Fe$_{3}$AlO$_{6}$ in R3, rhombohedral, +1.6% [0001] uniaxial strain; PBE (remark: doubtful); CBM effective mass: 3.68 m0
MgZnSc$_{4}$Se$_{8}$ in F$\bar{4}$3m, cubic; PBEsol; lattice constant a: 11.00 angstrom; density ρ: 4.493 g/cm3; average nearest-neighbor distance: 2.548 angstrom; shortest Zn–neighbor distance in the first coordination shell: 2.468 angstrom; longest Zn–neighbour distance in the first coordination sphere: 2.468 angstrom
Sc2TaVO8 in I-4, +3% biaxial strain in the (001) plane, other dimensions held; r2SCAN (remark: doubtful); hole effective mass (harmonic mean over directions): 2.328 m0; energy relative to the unstrained structure: 25.90 meV per atom
WMo7 in P2/m; MACE-MPA-0 (machine-learned potential); bulk modulus: 317 GPa